Calculated properties

A (11-20)-oriented surface of CdHg3Se2Te2 (R3m, rhombohedral) (t_film = 4.5 Å) was studied in DFT-HSE06, where its calculated band gap equals 2.08 eV.
Within TASK, S5Ta2 (C2/c, monoclinic) is found to have a calculated band gap of 0.94 eV.
Within LAK, Br4I2Rb2Te (I4/m, tetragonal) is found to have a calculated band gap of 1.94 eV.
Au2Br4LiNa (P2/m, monoclinic) was studied in DFT-r2SCAN, where its calculated band gap equals 3.00 eV.